Computed values

HSE06@PBE gives an ultrathin sheet of Al8Te2Se3S3 (space group Cm, No. 8) (1L nanosheet) (remark: doubtful) a CBM depth below vacuum of 3.51 eV.

rev-vdW-DF2 predicts that the (110) surface of cesium palladium platinum selenide (Cs2PdPt2Se4) (space group Fmmm, No. 69) (film 5.7 angstroms in thickness) (remark: doubtful: the cells may differ in a second way, such as a distortion that only some of them made, so their differences needn't come from the stated change) has a CBM depth below vacuum of 3.28 eV.

LDA+U gives an ultrathin sheet of vanadium(III) oxychloride (space group Pmmn, No. 59) (1L nanosheet) a CBM depth below vacuum of 5.10 eV.

HSE06@PBE gives the (010) surface of Sr2Si (space group Pnma) (10.2 Å film) a CBM depth below vacuum of 2.28 eV.